DFT results

Within HISS, a (100) slab of Y2Sc3GaN6 (C2/m) (20.6-Å-thick slab) is found to have a calculated smallest direct gap of 1.956 eV. Within HISS, a (110) slab of Fr2TlAlF6 (Fm-3m) (6.4-Å-thick slab) is found to have a calculated smallest direct gap of 6.501 eV. Within HSEsol, a two-dimensional structure of ZrP2O6F2 (P-3m1) (thickness 1 layer) is found to have a calculated smallest direct gap of 6.070 eV. The (001) surface of CsAgTeS3 (P21/c) (8.2 Å film) was studied in HSE06, where its calculated smallest direct gap equals 3.142 eV.